DFT results

Formula	Space group	Case	Functional	Strain energy [meV/atom]	Longitudinal stress in uniaxial tension (+) or compression (−) [GPa]
rhombohedral AlGa3P4	No. 160	uniaxial strain ∥ [0001]: -2.4%, transverse dimensions constant	GFN1-xTB (tight binding)	5.592	-3.443